Ag5CuSn2 (space group Pmm2), -3% (100) biaxial strain, out-of-plane dimension fixed by DFT (PBE) (remark: doubtful) => E_strain 20.50 meV atom⁻¹
HfSe2, two-dimensional structure, both in-plane lattice constants changed by +0.5% by PET-OMAD-S (machine-learned potential) => E_strain 0.570 meV atom⁻¹, average in-plane stress (tensile positive) 0.483 N/m
MgZnO2 (space group P3m1), (0001) in-plane biaxial strain of +1.6% by MACE-MPA-0 (machine-learned potential) => E_strain 3.950 meV atom⁻¹, average in-plane stress (tensile positive) 3.063 GPa
MnCoPt2 (space group Pmmm), under uniaxial strain of -2.4% in the [100] direction by PET-OMat-S (machine-learned potential) => E_strain 11.79 meV atom⁻¹, uniaxial stress σ (positive in tension) -12.72 GPa
Rb4SeS4 (space group P-43m), +3% shear strain between [110] and [001] by MACE-MPA-0 (machine-learned potential) => E_strain 0.547 meV atom⁻¹, shear stress component 0.160 GPa
3C-SiC, (001) in-plane biaxial strain of -1% by DFT (PBE) => E_strain 2.860 meV atom⁻¹, average in-plane stress (tensile positive) -4.497 GPa
In7NP6 (space group Imm2), +2.4% [010]/[001] shear strain by DFT (PBEsol) => E_strain 1.891 meV atom⁻¹, shear stress component 1.063 GPa
Fe3Pt6Ni2Ag (space group C2/m), (010) in-plane biaxial strain of +2.4% by EAM (force field) => E_strain 14.11 meV atom⁻¹, average in-plane stress (tensile positive) 7.104 GPa
La4CuAlO8 (space group C2/m), (010) in-plane biaxial strain of +1.2% by DFT (PBEsol) => E_strain 2.431 meV atom⁻¹, average in-plane stress (tensile positive) 2.619 GPa
Zr3GeO8 (space group Immm), +2% uniaxial strain along [010] by DFT (PBE) => E_strain 4.910 meV atom⁻¹, uniaxial stress σ (positive in tension) 6.642 GPa
Ir2Se3 (space group Pbcn), +3% (001) biaxial strain, out-of-plane dimension fixed by SevenNet-0 (machine-learned potential) => E_strain 32.67 meV atom⁻¹, average in-plane stress (tensile positive) 8.713 GPa
GeSi2 (space group I-4m2), (001) in-plane biaxial strain of -0.5% by DFT-LDA => E_strain 0.550 meV atom⁻¹, average in-plane stress (tensile positive) -0.815 GPa
In2Ga4As5Sb (space group P3m1), -1% uniaxial strain along [11-20] by PET-OMat-S (machine-learned potential) => E_strain 0.633 meV atom⁻¹, uniaxial stress σ (positive in tension) -0.735 GPa
Y2HfGeO7 (space group Cm), under uniaxial strain of +1.6% in the [010] direction, other dimensions fixed by DFT (PBE) => E_strain 1.697 meV atom⁻¹, uniaxial stress σ (positive in tension) 2.205 GPa
GeSb2S4, two-dimensional structure, uniaxially strained in-plane by +2.4%, normal to a shortest lattice vector by rev-vdW-DF2 => E_strain 2.655 meV atom⁻¹, uniaxial stress (tension positive) 1.913 N/m
IrNiGeSi (space group Pmn21), +1.5% shear strain between [010] and [001] by MACE-MPA-0 (machine-learned potential) => E_strain 1.070 meV atom⁻¹, shear stress component 1.612 GPa
ZrTiS3Se (space group P3m1), under uniaxial strain of -1% in the [11-20] direction by r²SCAN+D3(BJ) => E_strain 0.991 meV atom⁻¹, uniaxial stress σ (positive in tension) -1.305 GPa
PtAgCuAl (space group Pmmm), under uniaxial strain of -0.5% in the [010] direction by MACE-MPA-0 (machine-learned potential) => E_strain 0.093 meV atom⁻¹, uniaxial stress σ (positive in tension) -0.396 GPa
PbSnSbCl (space group R3m), -1% biaxial strain in the (0001) plane by r2SCAN meta-GGA => E_strain 1.005 meV atom⁻¹, average in-plane stress (tensile positive) -0.505 GPa
Sn3SiO8 (space group R-3), under uniaxial strain of +2% in the [11-20] direction by DFT (PBE) => E_strain 3.541 meV atom⁻¹, uniaxial stress σ (positive in tension) 5.577 GPa
WSiC2 (space group P3m1), (0001) in-plane biaxial strain of +1% by DFT (PBEsol) => E_strain 3.160 meV atom⁻¹, average in-plane stress (tensile positive) 4.261 GPa
ZrWTe8 (space group P422), under uniaxial strain of +2.4% in the [110] direction by PET-OMat-S (machine-learned potential) => E_strain 2.388 meV atom⁻¹, uniaxial stress σ (positive in tension) 1.008 GPa
MnCoPtNi (space group Pmmm), (001) in-plane biaxial strain of +1.5% by DFT-LDA (remark: doubtful) => E_strain 5.630 meV atom⁻¹, average in-plane stress (tensile positive) 5.323 GPa
WMoSe3Te (space group P3m1), under uniaxial strain of -3% in the [1-100] direction by SevenNet-l3i5+D3(BJ) (machine-learned potential) => E_strain 5.553 meV atom⁻¹, uniaxial stress σ (positive in tension) -2.788 GPa